* monoclinic zinc tin nitride (P21/c, monoclinic): SevenNet-0+D3(BJ) (machine-learned potential) Debye temperature from elastic constants 387.7 K
* rhombohedral BiAuRb2Cs3Sb (R3m, rhombohedral): GGA-PBEsol average volume per atom 42.6 Å^3/atom